DFT results

monoclinic K<sub>3</sub>Li<sub>2</sub>IO<sub>6</sub> in C2/m by r²SCAN + SOC → spin-orbit-induced spin splitting in the valence band 0.00 meV, α (VB spin splitting) 0.00 eV Å, CB spin splitting 0.00 meV, spin-splitting parameter α of the conduction band 0.00 eV Å
monoclinic CaCuSbTe<sub>3</sub> in P2<sub>1</sub>/m by r²SCAN+rVV10 → calculated bandgap energy 0.76 eV
orthorhombic Ta<sub>2</sub>Pd<sub>3</sub>Se<sub>8</sub> in Pbam by r2SCAN meta-GGA → E_above_hull 0.0 meV/atom, cohesive energy per atom 4.44 eV atom⁻¹, crystallographic density D<sub>x</sub> 7.12 g/cm³, formation energy per atom including spin-orbit coupling -0.710 eV atom⁻¹
tetragonal Ba<sub>2</sub>UPuO<sub>6</sub> in I4/m by r²SCAN+U → μ_U 0.98 μB, μ_Pu 4.27 μB
monoclinic MgGa<sub>2</sub>TeSe<sub>6</sub> in C2/c by r²SCAN+rVV10 → m<sub>e</sub>* (DOS) 1.5 m0, conduction-band effective DOS at 300 K 4.6e+19 cm⁻³, ΔE to next CB 0.24 eV, effective mass of a hole (m*<sub>h</sub>) 0.87 m0, density of states effective mass of holes 2.4 m0, valence-band effective DOS at 300 K 9.2e+19 cm⁻³
ScPdGe in P-62m by r2SCAN meta-GGA → G-modulus 59.9 GPa, elastic modulus 156 GPa, Poisson's ratio σ 0.30, crystallographic density D<sub>x</sub> 7.25 g/cm³, bulk modulus (K) 132 GPa, universal elastic anisotropy index 0.21
GeH2I2 in C2/m by r²SCAN+rVV10 → mean Ge Bader volume 19.1 Å3, mean H Bader volume 9.9 Å3, mean I Bader volume 45.1 Å3
rhombohedral Sc<sub>4</sub>PdAg<sub>2</sub>Ga in R-3m by r2SCAN meta-GGA → real part of the dielectric function at 633 nm -0.32, imaginary part of the relative permittivity at 633 nm 10
Y5Mg4Pd2 in Pbam by r2SCAN meta-GGA → mean net atomic charge of Y from Bader analysis 1.23 e, mean net atomic charge of Mg from Bader analysis -0.18 e, mean net atomic charge of Pd from Bader analysis -2.72 e
Ti2Ta2Co in I4/mmm by r2SCAN meta-GGA → interband contribution to ε<sub>2</sub> at 0.5 eV 79, interband contribution to ε<sub>2</sub> at 0.75 eV 58, interband contribution to ε<sub>2</sub> at 1 eV 37, interband contribution to ε<sub>2</sub> at 1.25 eV 27, interband contribution to ε<sub>2</sub> at 1.5 eV 26, interband contribution to ε<sub>2</sub> at 2 eV 22
monoclinic La<sub>2</sub>NiSnN in P2<sub>1</sub>/m by r2SCAN meta-GGA → calculated band gap with SOC 0.00 eV
orthorhombic Sr<sub>2</sub>Pt<sub>8</sub>Ge in Amm2 by r2SCAN meta-GGA → ΔH<sub>f</sub> -0.70 eV atom⁻¹
rhombohedral Bi<sub>2</sub>MnTe<sub>4</sub> in R-3m by r²SCAN+rVV10 shifted to the HSE06 gap → RI at 589 nm (polarization ⊥ c) 6.12, refractive index at 589 nm for light polarized along c 6.82
monoclinic ordered Ba<sub>2</sub>AsI<sub>0.5</sub>Br<sub>0.5</sub> in P2/m by r²SCAN+rVV10 → conduction-band effective mass 0.47 m0
monoclinic Ca<sub>2</sub>Ni<sub>2</sub>Sn<sub>3</sub> in C2/m by r2SCAN meta-GGA → DOS at E<sub>F</sub> with SOC 0.46 per eV per atom
monoclinic CrVF<sub>5</sub> in C2/c by r²SCAN+U → E_above_hull 68 meV/atom, crystallographic density D<sub>x</sub> 3.60 g/cm³
orthorhombic Ba<sub>3</sub>Au in Pnma by r2SCAN meta-GGA → total magnetic moment per atom 0.11 μB/atom
rhombohedral W<sub>2</sub>Co<sub>3</sub>Ni<sub>3</sub> in R32 by r2SCAN meta-GGA → bulk modulus K 246 GPa
orthorhombic CsCuZrSe<sub>3</sub> in Cmcm by r²SCAN+rVV10 → Cu quadrupolar coupling magnitude 6.14 MHz, highest nuclear quadrupole resonance frequency of copper 3.13 MHz, EFG V<sub>zz</sub> (Zr) 2.06 ×10²¹ V/m², Zr-site field-gradient asymmetry parameter 0.71, Zr quadrupolar coupling magnitude 8.76 MHz, highest nuclear quadrupole resonance frequency of zirconium 2.43 MHz
tetragonal Nb<sub>2</sub>Ge in I4/mmm by r2SCAN meta-GGA → shortest Nb–Ge bond length 2.65 Å, Nb–Nb nearest-neighbor distance 2.68 Å
orthorhombic Ge<sub>2</sub>IF<sub>3</sub> in C222<sub>1</sub> by r²SCAN+rVV10 → energy spacing of the two uppermost valence bands 0.10 eV
hexagonal Ba<sub>2</sub>AuZnGe<sub>2</sub> in P-6m2 by r2SCAN meta-GGA → cell volume per atom 28.1 A^3/atom
tetragonal PdCuAsO in P4/nmm by r2SCAN meta-GGA → stiffness coefficient c<sub>11</sub> 159 GPa, stiffness coefficient c<sub>12</sub> 104 GPa, stiffness coefficient c<sub>13</sub> 43.7 GPa, stiffness coefficient c<sub>33</sub> 78.5 GPa, stiffness coefficient c<sub>44</sub> 6.9 GPa, stiffness coefficient c<sub>66</sub> 35.3 GPa
tetragonal CrAl<sub>4</sub> in I4/m by r2SCAN meta-GGA → mean Cr Bader volume 15.7 Å3, mean Al Bader volume 14.9 Å3
rhombohedral AgCrSe<sub>2</sub> in R-3m by r2SCAN meta-GGA → EFG V<sub>zz</sub> (Ag) -1.55 ×10²¹ V/m², Ag-site field-gradient asymmetry parameter 0.00, EFG V<sub>zz</sub> (Cr) 0.63 ×10²¹ V/m², Cr-site field-gradient asymmetry parameter 0.00, Cr quadrupolar coupling magnitude 2.30 MHz, highest nuclear quadrupole resonance frequency of chromium 1.15 MHz
orthorhombic YAu<sub>2</sub>Zn<sub>4</sub> in Cmmm by r2SCAN meta-GGA → orbital-resolved DOS at E<sub>F</sub> for Y 4d (eV⁻¹ per Y atom) 0.72, orbital-resolved DOS at E<sub>F</sub> for Au 5d (eV⁻¹ per Au atom) 0.063, orbital-resolved DOS at E<sub>F</sub> for Zn 3d (eV⁻¹ per Zn atom) 0.006
monoclinic KFeB<sub>4</sub>O<sub>6</sub>F<sub>3</sub> in P2<sub>1</sub>/c by r²SCAN+U shifted to the HSE06 gap → n<sub>∞</sub> 1.57, optical permittivity ε<sub>opt</sub> 2.48, refractive index at 589 nm 1.58, Δn(λ → ∞) 0.030, birefringence Δn at 589 nm 0.031, V<sub>d</sub> 83
LaRuPF in P4/nmm by r2SCAN meta-GGA → G-modulus 68.7 GPa, elastic modulus 175 GPa, Poisson's ratio σ 0.28, crystallographic density D<sub>x</sub> 7.04 g/cm³, bulk modulus (K) 128 GPa, universal elastic anisotropy index 0.52
monoclinic CrNb<sub>2</sub>O<sub>6</sub> in C2/c by r²SCAN+U → max. atomic-sphere spin moment m<sub>s</sub> 2.94 μB
monoclinic C<sub>19</sub>H<sub>13</sub>N in C2/c by r²SCAN+rVV10 → cell volume per atom 9.1 A^3/atom
tetragonal YRuCuSi<sub>2</sub> in I-4m2 by r2SCAN meta-GGA → bulk resistivity times mean free path along the axis where the product is largest 17.5 ×10⁻¹⁶ Ω m²
monoclinic Y<sub>2</sub>W<sub>2</sub>O<sub>7</sub> in C2/m by r²SCAN+U → stiffness coefficient c<sub>11</sub> 287 GPa, stiffness coefficient c<sub>12</sub> 128 GPa, stiffness coefficient c<sub>13</sub> 126 GPa, stiffness coefficient c<sub>22</sub> 326 GPa, stiffness coefficient c<sub>23</sub> 138 GPa, stiffness coefficient c<sub>33</sub> 359 GPa